## niobium disilicide (NbSi2) (P6222, hexagonal), substitutional manganese impurity at the niobium site
r2SCAN meta-GGA results
Mn Bader charge: 0.47 e
Mn magnetic moment: 2.64 μB
defect relaxation volume: -5.2 Å^3
d_min(Mn-Si): 2.56 Å
d_min(Mn-Nb): 3.24 Å

## reconstructed clean m-HfO2(001) surface, subsequently with O exchanged for 2 F (0.9 per nm²), recoil ejection of HfF from the surface, one trajectory at a recoil energy of 18.98 eV, collective outward-normal kick to HfF including bridging ligands, 5 Hf-O and 1 F-Hf surface bonds, Hf 1.20 Å below the highest atom, 1.06 nm² cell, 0 K, departing species defined as the kicked atoms and any ligands hanging on them, excluding any that split off
r²SCAN molecular dynamics results
restoring force acting on the outgoing fragment, t = 120.42 fs: 2.22 eV/Å
restoring force acting on the outgoing fragment, t = 151.15 fs: 1.95 eV/Å
restoring force acting on the outgoing fragment, t = 185.5 fs: 2.29 eV/Å
restoring force acting on the outgoing fragment, t = 226.62 fs: -1.44 eV/Å
restoring force acting on the outgoing fragment, t = 271.46 fs: -1.03 eV/Å

## amorphous In-Ga-Zn oxide (In:Ga:Zn = 2:3:1), O atom (of a hydroxyl; neighbours Ga at 1.88 Å (which has 5 O), In at 2.21 Å (6 O); H at 0.971 Å; 0.97 Å from the defect) at interstitial H (charge +1; as a hydroxyl; nearest metals Ga at 2.4 Å, In at 2.4 Å, Zn at 2.5 Å, Ga at 2.6 Å and Ga at 2.9 Å), 1 eV broadening, energy scale calibrated to ZnO's measured peak
r²SCAN with half a core hole results
remark: such values missed their lab check; a learned potential made the glass
O K-edge absorption onset at a cross section of 0.25 Mb: 534.17 eV
normalized first moment of the O K-edge XAS spectrum over 528–548 eV: 540.22 eV
X-ray absorption peak energy Ep (O K edge, 1st of 3 peaks): 536.8 eV
O K-edge XAS peak position (peak 2 of 3): 539.6 eV
O K-edge absorption peak energy (3rd of 3 peaks): 542.9 eV

## titanium disilicide (TiSi2) (Cmcm, orthorhombic), tantalum diffusion by exchange with a vacancy, Ti-site substitution plus Ti vacancy, a < c < b cell convention
PBEsol on r²SCAN geometries results
remark: not checked against measurements
vacancy–solute binding energy, positive for attraction: 0.16 eV

## molybdenum monocarbide (MoC) (P-6m2, hexagonal), substitutional gallium impurity at the carbon site
r2SCAN meta-GGA results
remark: not checked against measurements
Ga impurity formation energy, referenced to bulk Ga and diamond: 4.93 eV

## solid Fe(C5H4F)2 (C5H4F has SMILES Fc1cc[cH-]c1), crystalline molecular solid, P21/c symmetry, primitive-cell Z = 4
r²SCAN+rVV10//rev-vdW-DF2 results
remark: the same calculation in rev-vdW-DF2 missed its lab check on differences between like compounds
E_sub (no ZPE or thermal corrections): 99.1 kJ/mol
enthalpy of sublimation at 298 K: 93.2 kJ/mol

## O vacancy with 2 added H near the a-SiO2/a-InGaZnO4 interface (model 2), depth in a-SiO2 = 5.7 Å, relative to interface 2
HSE06 hybrid DFT results
remark: one site in one model; includes a wider rearrangement of the stack; the passivant doesn't stay bonded at the defect; an unsure charge correction; its depth differs with its charge; not checked against measurements
energy gained by binding 2 separate interstitial H atoms from 5.0 Å into a-SiO2 (positive if bound), EF at the top of the a-InGaZnO4 valence band: -0.42 eV
binding energy (positive if bound) relative to 2 separate atoms of interstitial H 5.0 Å into the amorphous SiO2, Fermi level at mid-gap of amorphous InGaZnO4: -0.42 eV

## amorphous Ta2O5 with a surface OH concentration of 4.7 per nm², reaction O-Ti(NMe2)3* + H2O → O-Ti(NMe2)2(OH)* + HNMe2 (co-reactant's ligand exchange; following O-H* + Ti(NMe2)4 → O-Ti(NMe2)3* + HNMe2; the grafted Ti is bonded to two O and one OH of the surface), 1.27 nm² surface cell
rev-vdW-DF2//r²SCAN+rVV10 results
remark: r2SCAN+rVV10 missed its lab check on barriers; a barrierless path may exist; a higher saddle may lie on the way; a lower path may exist; one patch of a glass that a learned potential made; other bonds change too; the path ends above the lowest product, and the step's own rise may be far lower
overall barrier height, largest energy difference between any state and a later, higher one, counting desorption: 0.62 eV

## gas-phase ion-pair formation e⁻ + GaCl2(iPr-amd) → GaCl(iPr-amd)⁺ + Cl⁻ + e⁻, iPr-amd: N,N'-diisopropylacetamidinato
r²SCAN-D4//ωB97X-D3(BJ) results
remark: not checked against measurements
Eth (thermochemical, 0 K): 6.89 eV

## hydroxylated α-Al2O3(0001), with 15.3 bridging OH per nm², reaction O-Al(iBu)2* + H2O → O-Al(iBu)(OH)* + isobutane (co-reactant's ligand exchange; following O-H* + Al(iBu)3 → O-Al(iBu)2* + isobutane; the grafted Al is bonded to one O and one OH of the surface), 1.37 nm² supercell
r²SCAN+rVV10 results
energy of the slab's highest occupied state with respect to vacuum after reaction and desorption of any gaseous byproduct: -5.54 eV
post-reaction slab LUMO (vs. vacuum, any volatile product removed): -0.91 eV
μ_after − μ_before for the surface in this step (per cell, outward component, without any gaseous product): 0.22 e Å

## amorphous InGaZnO4 surface with 6.9 OH groups per nm², band of the Ga-O stretch of OH bonded to Ga (one mode per cell) at the reacting site before the step O-Si(SiCl3)Cl2* + H2O → O-Si(SiCl3)Cl(OH)* + HCl (earlier: Si2Cl6 binds at O-H and loses Cl as HCl; SiCl3 = trichlorosilyl), cell area 1.2 nm²
r²SCAN+rVV10 results
remark: not checked against measurements; one small patch, and a learned potential made the glass
integrated IR absorption intensity per cell, polarised along the surface normal: 22 km/mol

## Al- and F-doped o-Hf0.5Zr0.5O2 (Pca2₁), Al on 6.25% of cation sites and F on 3.12% of anion sites, fully relaxed (zero stress), one Hf15Zr15Al2O62F2 SQS realization, single ferroelectric domain, Voigt axes 1 ∥ long lattice vector and 3 ∥ P counted from fluorite
HSE06 hybrid DFT results
remark: not checked against measurements
piezoelectric tensor component d33: -1.6 pm/V
piezoelectric tensor component d31: -7.6 pm/V
piezoelectric tensor component d32: -1.5 pm/V
piezoelectric tensor component d15: -7.6 pm/V
piezoelectric tensor component d24: 5.2 pm/V
d33,f with in-plane substrate clamping, along c: -3.65 pm/V

## pristine Ir(111), C atom (bonded to 3 H and C) of intact adsorbed (1,5-cyclooctadiene)(ethylcyclopentadienyl)iridium, adsorbate coverage of 0.63 per nm²
r²SCAN ΔSCF on r²SCAN+rVV10 geometries results
remark: not checked against measurements; partly dissociated, with a bond stretched by over 18%; a charge-transfer final state, so the main line may lie higher
core-level C 1s binding-energy shift (relative to C bonded to 3 H and C in gaseous Ir(EtCp)(cod), after adding the adsorbate-free surface's work function): -0.17 eV
final-state (screening) part of the C 1s shift (relative to C bonded to 3 H and C in gaseous Ir(EtCp)(cod), after adding the adsorbate-free surface's work function): -1.43 eV

## an O vacancy with added N near the interface of amorphous Al2O3 on bixbyite In2O3(001), 5.2 Å into the amorphous Al2O3 from interface 1
HISS results
remark: one site in one model; shallow levels aren't counted; the passivant doesn't stay bonded at the defect; the defect moves or rebonds away from this site; includes a wider rearrangement of the stack; a more oxidized form may be more stable; its depth differs with its charge
equilibrium charge state (EF at the VBM of bixbyite-phase In2O3): 5 e

## monoclinic zirconium oxide, substitutional scandium impurity at the zirconium site adjacent to a substitutional tantalum impurity at the zirconium site, charge +1, spin 1/2, about C1 symmetry, nucleus: O with 3 Zr at 2.06 to 2.16 Å, 2.73 Å from the atom with the most spin
PBEsol on HSE06 geometries results
remark: the sign means little, as η is near 1
CQ(¹⁷O): 0.89 MHz

## low-cristobalite SiO2(101) (single-silanol coverage: 4.9 nm⁻²), band of the symmetric In-O stretch of OH bonded to In (mixed with the bend of OH bonded to In and Si; one mode per cell) at the reacting site before the step In-O-H* + HfCl4 → In-O-HfCl3* + HCl (earlier: InMe3 binds at O-H and loses Me as CH4, then H2O replaces the grafted group's Me with OH, releasing CH4 (twice)), cell area 1.6 nm²
DFT (PBEsol) results
d_avg of the bonds involved in the stretching mode: 2.023 Å

## 3C-carborundum (F-43m, cubic), substitutional silver impurity at the silicon site, 3C stacking, S = 1 center with charge +1, roughly C_3v-symmetric
PBEsol on HSE06 geometries results
total spin-up minus spin-down population of the Ag atoms: 0.28 electrons
total spin-up minus spin-down population of the C atoms: 1.53 electrons
total spin-up minus spin-down population of the Si atoms: 0.19 electrons

## reaction WOF4 + CH3CH(CH3)OH → WO(CH3CH(CH3)O)F3 + HF in the gas phase
PW6B95-D3(BJ)//ωB97X-D3(BJ) results
remark: the same calculation in ωB97M-V missed its lab check on transition metals' reaction enthalpies
298 K reaction enthalpy: -7.8 kJ/mol

## gas-phase ion-pair formation e⁻ + MnCp(CO)2(PF3) → Mn(CO)2(PF3)⁺ + Cp⁻ + e⁻
ωB97M-V//ωB97X-D3(BJ) results
remark: not checked against measurements; the double hybrid and the other functionals disagree
Eth (thermochemical, 0 K): 9.30 eV

## the reaction HCOOH* → CHOH* + O* on Mo(110) precovered with 5.3 I per nm², 1.12 nm² cell
harmonic transition-state theory on optB88-vdW//rev-vdW-DF2 results
remark: the same calculation in rev-vdW-DF2 missed its lab check on clean surfaces' barriers
log10 of the forward rate constant in s⁻¹ at 200 °C: 11.8
log10 of the forward rate constant in s⁻¹ at 300 °C: 12.1
log10 of the forward rate constant in s⁻¹ at 400 °C: 12.3
log10 of the reverse rate coefficient in s⁻¹ per surface site at 300 °C, for unit coverages of the reacting species: 2.6

## hydroxylated hexagonal La2O3(0001) surface with 10.0 OH/nm², reaction O-H* + InMe3 → O-InMe2* + CH4 (first ligand exchange), 1.20 nm² surface cell
RPBE//r²SCAN+rVV10 results
remark: not checked against measurements
E_ads before reaction (negative = bound): -0.40 eV
reaction energy at the most stable site found, from separated reactants to separated products: -1.15 eV

## a-In-Zn-O (cation ratio In:Zn = 1:1), In atom (bonded to 5 O; 3.28 Å from the defect) at an O vacancy (charge +2; the missing O was bonded to 2 In and 2 Zn; nearest metals Zn at 2.1 Å, Zn at 2.2 Å, In at 2.3 Å, In at 2.8 Å and In at 3.3 Å)
r2SCAN meta-GGA results
remark: such values missed their lab check, which had only other elements; a learned potential made the glass
¹¹⁵In quadrupolar coupling constant C_Q: 311 MHz
EFG asymmetry parameter η: 0.63

## zinc-blende indium monophosphide, phosphorus-on-indium antisite adjacent to an indium vacancy, charge -1, Cs symmetry, local vibrational mode: the 8th highest of 10 found about its light atoms, mostly of atoms other than the defect's P, in a phonon gap
r2SCAN meta-GGA results
remark: its lab check passed, but had no case like this; further local modes may be missing
ω_harm: 253 cm-1

## amorphous InGaZnO_x (In/Ga/Zn molar ratio 5/1/3), O atom (neighbours In at 2.06 Å (which has 4 O), In at 2.21 Å (6 O), In at 2.24 Å (5 O), In at 2.25 Å (6 O); 2.52 Å from the defect) at an O vacancy (charge +2; the missing O was bonded to 3 In and 1 Zn; nearest metals Zn at 2.2 Å, In at 2.4 Å, In at 2.5 Å, In at 2.6 Å and In at 3.0 Å), broadening width 1 eV, energies corrected to reproduce the experimental peak in ZnO
r²SCAN with a full core hole results
remark: such values missed their lab check; a learned potential made the glass
O K-edge absorption onset at a cross section of 0.25 Mb: 531.38 eV
normalized first moment of the O K-edge XAS spectrum over 528–548 eV: 538.44 eV
X-ray absorption peak energy Ep (O K edge, 1st of 4 peaks): 533.1 eV
O K-edge XAS peak position (peak 2 of 4): 537.6 eV
O K-edge absorption peak energy (3rd of 4 peaks): 540.6 eV
O K-edge XANES peak energy (peak 4 of 4): 546.5 eV